Computed values

compound & symmetry & system & theory & result \\
\hline
Zr$_2$VZn intermetallic & P4/mmm, #123 & in the Ti$_2$VZn lattice & AM05 & density of electronic states g(E) within roughly 0.2 eV on either side of the Fermi level 1.038 states/eV per atom; average band velocity magnitude at E$_F$ 3.232 10⁵ m/s \\
Cs4AuHCl2 & P2/m & - & PBEsol+D3 & ΔH$_f$ -1.09 eV/atom \\